Q: What does DFT-HSE06 give for VMo3B4 (space group Cmc21) (Cmc21 order with 50% unlike pairs) (remark: doubtful: it includes the strain energy of another functional's geometry)?
A: The energy relative to the Pm order is 5.653 meV/atom.

Task: estimate the HSEsol result for SiGeO4 (space group P21/c) (on the lattice of TiGeO4).
Answer: theoretical smallest direct gap 2.950 eV